DFT results

[DFT-r2SCAN] vacancy on the Si sublattice near the nitrided SiO₂/4H-SiC interface on the polar faces, interface 1, nitrided SiO₂ against the Si face ((0001)) of 4H-SiC, 3.2 Å into the 4H-SiC (remark: one site in one model; the defect moves or rebonds away from this site; a broken-symmetry spin state; the same calculation in HSE06 missed its lab check): 0/-2 trap level above the valence band edge of 4H-SiC = 1.48 eV